Simulation summary

| compound | space group | case | method | remark | result | experiment |
|---|---|---|---|---|---|---|
| Ba4SeTe3 | Cmmm, No. 65 | - | GGA-PBEsol | - | volume per atom 40 Å^3/atom | - |
| Cu4Rh2La | I4/mmm, No. 139 | neutral La_Rh defect, 28-atom cell | r²SCAN | - | density of states N(E) averaged over approximately EF ± 0.4 eV 0.634 states/eV per atom | - |
| alumina | Cmc2_1, No. 36 | (100) surface plane, 19.4 Å film | optB88-vdW | - | electron affinity χ 6.9 eV | Al2O3 (amorphous): electron affinity 3 eV |
| CoBaP2O7 | P-1, No. 2 | - | HSE | doubtful: two programs disagree under PBEsol | calculated energy gap between occupied and unoccupied states 4.910 eV | - |
| Pb7Pt3 | Im-3m, No. 229 | - | EAM (force field) | - | volume per atom 28 Å^3/atom | - |
| Cu2Ir7Y2La | C2/m, No. 12 | Lu_Y defect, 1 in 6 | r2SCAN+SOC | doubtful: it includes the strain energy of another functional's geometry | substitution energy 0.0 eV | - |
| BaH4O2Br2 | C2/c, No. 15 | neutral v_H defect (site 2 of 2), 36-atom cell | HSE | - | calculated largest gap near EF 3.118 eV; calculated energy gap between occupied and unoccupied states 2.547 eV; cell spin magnetic moment 1 Bohr magnetons; maximum atom-resolved spin moment 0.307 Bohr magnetons | - |
| Cd2MgTe3 | Cc, No. 9 | Pb_Cd defect (site 2 of 2), 1 in 12 | MACE-MPA-0 (machine-learned potential) | - | substitution energy 0.8 eV | - |
| NiCoB | Fdd2, No. 43 | (010) surface plane, 4.6 Å film | HSEsol | - | magnetic moment 0.5 μB per atom | - |
| Nb2Li2Se3S | P3m1, No. 156 | (11-20) surface plane, 6.9 Å film | HISS | - | E_vac − E_VBM 4.3 eV | - |
| MgZr2In | I4/mmm | neutral H interstitial, 32-atom cell, from the pure elements | r2SCAN-L | doubtful: it includes the strain energy of another functional's geometry | ΔEf -0.6 eV | - |
| Sn7Ti10 | P-31m, No. 162 | (10-10) surface plane, 14.1 Å film | HSE | - | calculated band gap 0.0 eV | - |